Calculated properties

Task: estimate the DFT-PBEsol result for a neutral aluminum vacancy in AlPdIrZr in F-43m (periodic cell with 32 atoms).
Answer: electronic density of states near the Fermi level (within about 0.4 eV) 0.541 states/eV per atom

Task: estimate the r2SCAN+D3(BJ) result for a neutral Pt-on-Hf antisite (next to 6 S) in Hf2PtS4Se2 in P3m1 (36-atom cell).
Answer: mean outward relaxation of the nearest neighbours around the defect -0.098 Å and largest atomic shift in the host crystal 0.108 Å

Q: What does SOGGA give for a neutral germanium vacancy (next to 1 Ge, 2 Si and 1 Sn) in Sn5Ge3Si4 in P1 (24 atoms per supercell, pure elements as reference) (remark: doubtful: it includes the strain energy of another functional's geometry)?
A: The ΔE_f is 1.37 eV.

Task: estimate the DFT (LDA) result for a sheet of NbTe3 in Cmcm (1 layer).
Answer: vacuum work function 5.08 eV